DFT results

Task: estimate the r2SCAN meta-GGA result for an O atom (bonded to 4 In; 2.46 Å from the defect) at interstitial H (charge -1; as a hydroxyl; nearest metals Zn at 2.3 Å, In at 2.6 Å, In at 2.7 Å, In at 3.0 Å and In at 3.0 Å) in amorphous In-Ga-Zn oxide (In:Ga:Zn = 2:1:1) (remark: such values missed their lab check; a learned potential made the glass; it may ionize in a larger cell; metals trap two of the electrons, and in HSE06 such forms are almost never as stable as charge +1; the sign means little, as η is near 1).
Answer: ¹⁷O C_Q 3.19 MHz and asymmetry parameter of the nuclear quadrupole interaction 0.94

Task: estimate the LDA on r²SCAN+rVV10 geometries result for Sc_Al–V_N pair at the 180° (11-20) DW in wurtzite-phase AlN (the armchair inversion boundary, charge +1, defect at (0.333, 0.667, 0) and (-0.333, 0.333, 0) of the non-polar parent's cell, one defect per 107 Å² of wall) (remark: not checked against measurements; uncorrected for its images' field, which can attract the wall).
Answer: defect–domain-wall binding energy (positive = attractive) 0.309 eV and absolute energy difference between the two domains 0.000 eV

Task: estimate the r2SCAN meta-GGA result for an O atom (bonded to 1 In and 3 Zn; 3.49 Å from the defect) at an O vacancy holding one H (charge +1; as H on metal; the missing O was bonded to 3 In and 1 Zn; nearest metals In at 2.0 Å, In at 2.4 Å, In at 2.5 Å, Zn at 2.9 Å and In at 3.4 Å) in amorphous 5:1:3 indium-gallium-zinc oxide (remark: not checked against measurements; a learned potential made the glass; the structure isn't a minimum in HSE06; without the cell's charged background, about 0.2 eV higher per unit of positive charge; with the core hole its sign may differ).
Answer: initial-state O 1s core-level shift (CLS) from the mean O binding energy in the defect-free film -0.17 eV and O 1s BE shift (initial state only, same atom, defective minus pristine) 0.07 eV

Task: estimate the PBEsol on rescaled r²SCAN geometries (VASP) result for Mg on Ga's site at the coherent twin boundary on (111) in GaP (space group F-43m) (a rotation twin, charge -1, relative to its site in the bulk on the polar fault's lower-energy side) (remark: not checked against measurements; uncertain by about 0.005 eV from the potential step across the fault).
Answer: site energy at 1.2 Å from the fault center toward the anion face (hexagonal stacking) -0.019 eV and relative energy of the site with local cubic stacking 2.0 Å from the fault midplane on the cation-face side -0.016 eV

Q: What does DFT (PBEsol) give for TiO2 (anatase, 12 f.u.) with 2 of the Ti sites occupied by Al and 1 of the O sites vacant (lowest arrangement found, stress-free) (remark: the same calculation in r2SCAN+rVV10 missed its lab check; these methods wrongly put other TiO2 phases below rutile)?
A: The energy with the rutile phase taken as zero is -75.3 meV per formula unit.

Task: estimate the r²SCAN+rVV10 on rescaled rev-vdW-DF2 geometries result for Ta in place of one Cu atom 2.1 Å below the Cu(111) surface (remark: the same calculation in rev-vdW-DF2 missed its lab check on pure metals).
Answer: ΔE_sub (Ta from Ta(s), Cu to Cu(s)) 1.38 eV and segregation energy relative to the equivalent site 4.1 Å below the surface (negative if this site is favored) 0.03 eV

Task: estimate the rev-vdW-DF2 result for dissociation of adsorbed CH2CH into CH2C* and H* on Si-terminated NbSi2(10-12) (remark: not checked against measurements).
Answer: ΔrE for separately adsorbed species -0.12 eV

Task: estimate the B2GP-PLYP-D3(BJ)//ωB97X-D3(BJ) result for the loss of H⁻ from IrH(CO)2 on gas-phase electron attachment to leave neutral Ir(CO)2 (remark: not checked against measurements; includes a large, rough spin-orbit shift).
Answer: thermodynamic threshold energy at 0 K 2.25 eV

Q: What does LAK + defect scattering theory give for a vacancy on the titanium sublattice (V_Ti) in Al3Ti (space group No. 139) (D022 structure) (remark: not checked against measurements)?
A: The average residual resistivity per at.% over crystal directions, dilute limit is 38.6 μΩ cm per at.%.

Q: What does r2SCAN meta-GGA give for H interstitial in an electrode/dielectric/electrode stack of (001)-oriented monoclinic HfO2 between Ti3AlC(001) (8.5 Å from the electrode's outer plane at interface 1, in the monoclinic HfO2, 7.5×10¹³ per cm²) (remark: one site in one model)?
A: The charge state of the defect when the electrode sets the Fermi level is -1 e, the change in the electrode's Bader electron count caused by the defect is -0.17, the atoms-in-molecules (AIM) net charge on the hydrogen atom is -0.53 e and the distance from the H atom to its nearest bonded neighbour, Hf is 1.94 Å.

Q: What does unimolecular rate theory on r²SCAN-D4//PBE0-D3(BJ) give for gaseous WH2Cp2 (10 Pa in 100 Pa of N2) (remark: the same calculation in ωB97M-V missed its lab check on main-group rates; the fastest channel needs a change of spin, so may be far slower)?
A: The log10 of the upper limit to the total single-step unimolecular decomposition rate in s⁻¹ at 100 °C is -5.8, the log10 of the upper limit to the total single-step unimolecular decomposition rate in s⁻¹ at 200 °C is -0.6, the log10 of the upper limit to the total single-step unimolecular decomposition rate in s⁻¹ at 300 °C is 2.7, the log10 of the upper limit to the total single-step unimolecular decomposition rate in s⁻¹ at 400 °C is 4.9 and the T at which k_uni,max = 0.01 s⁻¹ (upper bound, all one-step unimolecular decomposition channels) is 170 °C.

Task: estimate the optB86b-vdW result for an antiparallel bilayer of GaSe-type AlTe on InSe in AbbA CbbC stacking (sites lettered from the bottom, anions in capitals, strained to a common lattice) (remark: not checked against measurements; sensitive to the choice of valence shells).
Answer: energy relative to AbbA BaaB stacking -5.36 meV per unit cell and vdW gap d_vdW (atomic plane to atomic plane) 3.182 Å

Task: estimate the HSE06-D3(BJ)//r²SCAN+rVV10 result for the reaction Zr* + 4 F* + 3 Al(CH3)3(g) → Zr vacancy + ZrF(CH3)3(g) + 3 AlF(CH3)2(g) at a top Zr atom (originally bonded to 6 F) on β-ZrF4 (100) facet (1.54 nm² cell) (remark: r2SCAN+rVV10 missed its lab check on which materials etch).
Answer: ΔE_overall per atom removed 4.05 eV

Task: estimate the r²SCAN+rVV10 result for one Mo atom on free-standing pristine monolayer 1T-HfSe2 (where it lands).
Answer: Mo Bader charge 0.46 e, Mo magnetic moment (Hirshfeld) 0.00 Bohr magnetons, net spin moment 0 Bohr magnetons, d_min(Mo–Se) 2.43 Å and d_min(Mo–Hf) 2.93 Å

Task: estimate the a collision-limit estimate on ωB97M(2)//PBE0-D3(BJ) result for the gas-phase reaction SiCpH3 → SiH3 + Cp (remark: not checked against measurements).
Answer: log10 of the upper limit to the high-pressure-limit rate constant (s⁻¹) at 200 °C -14.6, log10 of the upper limit to the high-pressure-limit rate constant (s⁻¹) at 300 °C -8.8 and log10 of the upper limit to the high-pressure-limit rate constant (s⁻¹) at 400 °C -4.7

Task: estimate the transition-state theory on r²SCAN-D4//PBE0-D3(BJ) result for the gas-phase reaction Cu(NEtMe) → CuH + MeN=CHMe (remark: not checked against measurements).
Answer: log10 of the high-pressure-limit unimolecular rate constant k∞ in s⁻¹ at 200 °C -2.0, log10 of the high-pressure-limit unimolecular rate constant k∞ in s⁻¹ at 300 °C 0.7 and log10 of the high-pressure-limit unimolecular rate constant k∞ in s⁻¹ at 400 °C 2.6